DFT-PBEsol predicts that Pb2NiPtO6 (R3) has a density of states within about 0.2 eV of the Fermi level of 0.542 states/eV per atom, a spin polarisation near the Fermi level of -18.65 % and a largest spin moment on one atom of 1.144 μB.
DFT-HSE06 gives GaRuMg2 (P6_3/mmc) a density of states within about 0.2 eV of the Fermi level of 0.348 states/eV per atom.
vdW-DF gives Al4Rh2Fe (I4/mmm) a density of states within about 0.2 eV of the Fermi level of 0.409 states/eV per atom.
rev-vdW-DF2 predicts that Ga2IrLa (Cmcm) has a density of states within about 0.2 eV of the Fermi level of 0.642 states/eV per atom.